Simulation summary

crystal; symmetry; case; theory; remark; result
scission of chemisorbed CH3CCH into adsorbed CH3CC and adsorbed H on CsCl-type RuSi(110) with Ru/Si termination; -; -; harmonic transition-state theory on optB88-vdW//rev-vdW-DF2; the same calculation in rev-vdW-DF2 missed its lab check on barriers; "log10(k_1/s⁻¹), forward step, T = 200 °C 4.5; log10(k_1/s⁻¹), forward step, T = 300 °C 6.2; log10(k_1/s⁻¹), forward step, T = 400 °C 7.3; log₁₀(k_−1/s⁻¹), reverse step, per site with θ = 1 for each reacting adsorbate, T = 300 °C 7.0; log10 of the reactive sticking coefficient at 300 °C 0.0"
aqueous-phase ligand exchange [Ag(H2O)5]⁺ + C5H7O2⁻ → [Ag(C5H7O2)(H2O)] + 4 H2O; -; ligand, in any protonation state: acetylacetonate; r2SCAN-D4/SMD//B3LYP-D4 with no outer waters; "the same calculation in ωB97M-V/SMD missed its lab check; the method's mean absolute error on like measurements is 8.8 log units; a structure keeps a stray imaginary mode"; log₁₀ K_bind (25 °C) 9.4
gaseous TiH(NHMe)3; -; name: hydridotris(methylamido)titanium; binary-encounter-Bethe (BEB) theory on Hartree-Fock orbitals with an ωB97M-V threshold; "not checked against measurements; Hartree-Fock's electronic state may differ from DFT's"; "total ionisation cross section σ_ion for 70 eV electrons 20.2 Å²; total ionisation cross section σ_ion for 100 eV electrons 19.7 Å²; total ionisation cross section σ_ion for 200 eV electrons 15.8 Å²; total ionisation cross section σ_ion for 500 eV electrons 9.32 Å²; total ionisation cross section σ_ion for 1000 eV electrons 5.66 Å²"
nickel monosilicide; Pnma; substitutional N (N_Si) in the off-centre configuration; LAK + defect scattering theory; not checked against measurements; Tr(Δρ_0)/(3c) (c → 0) 33.3 μΩ cm per at.%
4H-SiC (P63mc) with B on 1.56% of the Si sites (7.6×10²⁰ cm⁻³); -; periodic array of neutral dopants, site beside 4 C (hexagonal), at the undoped r2SCAN lattice, site symmetry 3m, no spin-orbit coupling; r²SCAN; "the same calculation in HSE06 missed its lab check; another form is close in energy, and other methods may prefer it"; "plasma effective mass of holes (undoped host, rigid bands, same carrier density) 1.10 mₑ; unscreened Drude plasma frequency of the pure host with equivalent rigid-band hole doping 0.972 eV"
the aqueous equilibrium [Zn(H2O)6]²⁺ + C2H3N ⇌ [Zn(C2H3N)(H2O)5]²⁺ + H2O; -; ligand, in any protonation state: acetonitrile; ωB97M-V/SMD//B3LYP-D4 with 12 explicit outer waters; "this method missed its lab check; the method's mean absolute error on like measurements is 1.8 log units"; "log₁₀ K_bind (25 °C) 1.2; standard reaction free energy ΔG° at 25 °C -6.7 kJ mol⁻¹"
SiO adsorbed on Ru(10-11); -; -; detailed balance with unit sticking on optB88-vdW//rev-vdW-DF2; the same calculation in rev-vdW-DF2 missed its lab check on binding energies; "log10 k_des (s⁻¹) at 200 °C -18.2; log10 k_des (s⁻¹) at 300 °C -12.2; log10 k_des (s⁻¹) at 400 °C -7.9"
clean Si(100)-p(2×2) surface with buckled dimers; -; etch step SOCl2(g) → Cl (on 1 Si) + SOCl (on 1 Si) (SOCl2 breaking its S-Cl bond), 1.18 nm² cell; HSE06-D3(BJ)//r2SCAN+rVV10; not checked against measurements; "adsorption energy E_ads before reaction (negative = exothermic) -1.35 eV; reaction energy E_rxn of product formation at the best site located, referenced to infinitely separated reactants -3.40 eV"